DFT results

| compound | space group | functional | result |
|---|---|---|---|
| monoclinic Rb3La2YO6 | C2/m, No. 12 | r²SCAN shifted to the HSE06 gap | long-wavelength refractive index 1.84; high-frequency dielectric constant 3.39; RI at 589 nm 1.87; long-wavelength refractive-index anisotropy 0.074; Δn at 589 nm 0.080; Vd 38 |
| monoclinic Na3Er2PuS6 | C2/m, No. 12 | r²SCAN shifted to the HSE06 gap | long-wavelength refractive index 2.14; high-frequency dielectric constant 4.56; RI at 589 nm 2.21; long-wavelength refractive-index anisotropy 0.141; Δn at 589 nm 0.173; threshold energy for direct absorption of 1 per micrometer 3.01 eV |